r2SCAN (on a learned potential's structures, which DFT didn't relax again where its forces were small, with any size correction from that potential's own relaxations) gives Ca5Sb3F (No. 193) (ion: Ca, by: vacancy, directions: 1) a calcium vacancy migration energy of 0.72 eV.